Calculated properties

Compound	Space group	Case	Theory	Result
In2LiS4	#227	-	r²SCAN+rVV10	plasma frequency ωp along a 1.60 eV; plasma frequency along the b axis 1.60 eV; intraband plasma frequency for c-axis polarisation 1.60 eV; plasma frequency maximized over polarization directions 1.60 eV
TiScLi2B6	#187	-	r2SCAN meta-GGA	crystal density 2.81 g/cm^3; energy above the convex hull of competing phases 24 meV per atom; atomization energy per atom 5.58 eV atom⁻¹; total density of states (TDOS) at EF 0.24 per eV per atom
ordered Sn0.5Ge0.5Te	#160	-	r2SCAN meta-GGA	bulk elastic modulus 18 GPa
BaGa2Al2	I4/mmm	(001) surface	r2SCAN meta-GGA	specific surface energy 0.88 J m⁻²